{"formula": "α-cristobalite SiO2(101) with 4.9 single silanols per nm²", "case": "reaction O-SiCl3* + NH3 → O-SiCl2(NH2)* + HCl (co-reactant's ligand exchange; following O-H* + SiCl4 → O-SiCl3* + HCl; the grafted Si is bonded to one O of the surface), 1.63 nm² cell", "xc": "r2SCAN+rVV10", "remark": "not checked against measurements; that state lies past the path's highest saddle", "precursor-state adsorption energy before reaction (negative = bound) [eV]": -0.74}
{"formula": "0.5 ML O(3-fold hollow)/Mo(110)-(2×1)", "case": "surface Mo atom (bonded to O and 10 Mo, and to F of the adsorbate; 1.1 Å below the adsorbate-free surface's top heavy atom) beside intact adsorbed HfF4, surface concentration Γ = 0.89 nm⁻²", "xc": "r2SCAN on r2SCAN+rVV10 geometries", "atoms-in-molecules (AIM) charge on Mo in the ground state [e]": 0.47, "Bader atomic charge q(Mo) in the core-hole final state, hole charge counted [e]": 0.04}
{"formula": "rutile tin(IV) oxide", "sg": "P4_2/mnm, no. 136", "case": "titanium substitutional on tin", "xc": "r2SCAN with HSE06 band edges", "remark": "this method missed its lab check", "highest thermodynamically stable charge state [e]": 1, "lowest value of q among the stable charge states [e]": 0.00}
{"formula": "peroxide defect formed by hole self-trapping (charge state +2) in amorphous In-Ga-Zn-O (In:Ga:Zn = 1:1:4)", "case": "charge +2, as a peroxide ion, with O bonded to Zn at 2.11 Å, Zn at 2.14 Å, and O bonded to Zn at 2.02 Å, Zn at 2.06 Å, In at 2.35 Å", "xc": "r2SCAN", "remark": "a learned potential made the glass; the holes would rather be in the valence band", "bond distance R_O–O [Å]": 1.505, "highest harmonic LVM wavenumber of the defect in a rigid host [cm^-1]": 790, "average partial charge of that oxygen from Bader analysis [e]": -0.71}